formula; system; functional; remark; free-surface segregation energy from a substitutional site in bulk CoSi2 (negative if bound) (solute on the CoSi2 fracture surface) [eV]
As replacing Si at the coincidence-lattice interface between Si-terminated CoSi2(111) and Ta-terminated TaN(0001) in the WC structure; A = 0.86 nm² per solute, coincidence lattice of 7:12 surface meshes, azimuthal rotation 10.9°, TaN strained by -2.2% and -2.2%; DFT (r2SCAN); "not checked against measurements; an idealized interface, with no sites tried inside the TaN; the conductor would break within itself first"; -1.47
Al substituting for Co at the coincidence interface of Si-terminated CoSi2(111) with β-Si3N4(0001); one solute atom per 0.49 nm², matched at 4:1 surface cells, rotated by 0°, Si3N4 strained by -1.2% and -1.2%; DFT (r2SCAN); "not checked against measurements; an idealized interface, with no sites tried inside the Si3N4; the fracture surfaces are metastable"; -1.61